## C14 Mo₂Co₃Si, (0001) surface plane
BEEF-vdW, on RPBE's structures results
ΔE_ads of H* (DFT, BEEF-vdW): -0.48 eV
ΔE_ads of Cl* (DFT, BEEF-vdW): -1.60 eV
E_ads(H) − E_ads(Cl) (BEEF-vdW): 1.12 eV